Computed values

We ran r²SCAN+rVV10 on 55In₂O₃·45Ga₂O₃ glass (remark: a learned potential made the glass; this method failed its lab check; its conductivities tend to be low) and found that its AF thermal conductivity at 300 K is 0.824 W/m·K and its thermal diffusivity a (T = 300 K) is 0.321 mm²/s.
We ran r²SCAN+rVV10 on Ge₂₃As₂₈Se₃₂S₁₇ glass (remark: a learned potential made the glass) and found that its electronic contribution to the dielectric constant is 7.54 and its static dielectric constant is 10.6.
When Cuᵢ in Ti₃₃.₃₃O₆₆.₆₇ glass is calculated with DFT-HSE06 (remark: this method failed its lab check; a learned potential made the glass), the CTL standard deviation across sites, (+3/+2), relative to E_VBM is 0.15 eV and the CTL standard deviation across sites, (+2/+1), relative to E_VBM is 0.15 eV.
When Ge₃₂Se₄₃S₂₅ glass is calculated with r²SCAN+rVV10 (remark: a learned potential made the glass), the dens. is 3.61 g/cc.